Simulation summary

[r2SCAN meta-GGA] Ni2PdGe2 (Pm): Im ε_inter at ħω = 0.5 eV = 59, Im ε_inter at ħω = 0.75 eV = 42, Im ε_inter at ħω = 1 eV = 38, Im ε_inter at ħω = 1.25 eV = 29, Im ε_inter at ħω = 1.5 eV = 27, Im ε_inter at ħω = 2 eV = 18
[r2SCAN meta-GGA] LaAgZnIn (F-43m): Im ε_inter at ħω = 0.5 eV = 8.3, Im ε_inter at ħω = 0.75 eV = 11, Im ε_inter at ħω = 1 eV = 30, Im ε_inter at ħω = 1.25 eV = 32, Im ε_inter at ħω = 1.5 eV = 37, Im ε_inter at ħω = 2 eV = 16
[r2SCAN meta-GGA] LaMnGe3 (P63/mmc): Im ε_inter at ħω = 3 eV = 18, Im ε_inter at ħω = 5 eV = 9.8
[r2SCAN meta-GGA] BaAg5 (No. 191): Im ε_inter at ħω = 3 eV = 2.5, Im ε_inter at ħω = 5 eV = 4.9
[r2SCAN meta-GGA] La4CuIn12 (No. 229): Im ε_inter at ħω = 0.5 eV = 105, Im ε_inter at ħω = 0.75 eV = 70, Im ε_inter at ħω = 1 eV = 57, Im ε_inter at ħω = 1.25 eV = 44, Im ε_inter at ħω = 1.5 eV = 36, Im ε_inter at ħω = 2 eV = 20
[r2SCAN meta-GGA] TaW2Mo5 (I4/mmm): Im ε_inter at ħω = 3 eV = 23, Im ε_inter at ħω = 5 eV = 21
[r2SCAN meta-GGA] TiIrPdZn (No. 119): Im ε_inter at ħω = 3 eV = 21, Im ε_inter at ħω = 5 eV = 8.6
[r2SCAN meta-GGA] Ti4Nb2Mo (No. 2): Im ε_inter at ħω = 3 eV = 18, Im ε_inter at ħω = 5 eV = 11
[r2SCAN meta-GGA] IrAg2Zn8 (No. 71): Im ε_inter at ħω = 0.5 eV = 42, Im ε_inter at ħω = 0.75 eV = 32, Im ε_inter at ħω = 1 eV = 35, Im ε_inter at ħω = 1.25 eV = 33, Im ε_inter at ħω = 1.5 eV = 26, Im ε_inter at ħω = 2 eV = 17
[r2SCAN meta-GGA] Sr2Pd4Ge3Sb (P-4m2): Im ε_inter at ħω = 3 eV = 4.8, Im ε_inter at ħω = 5 eV = 7.2
[r2SCAN meta-GGA] Zr5Mn (Cmmm): Im ε_inter at ħω = 3 eV = 20, Im ε_inter at ħω = 5 eV = 8.6
[r2SCAN+rVV10] Ra4TeI5 (No. 71): Im ε_inter at ħω = 0.5 eV = 0.51, Im ε_inter at ħω = 0.75 eV = 1.6, Im ε_inter at ħω = 1 eV = 6.3, Im ε_inter at ħω = 1.25 eV = 1.5, Im ε_inter at ħω = 1.5 eV = 0.65, Im ε_inter at ħω = 2 eV = 0.27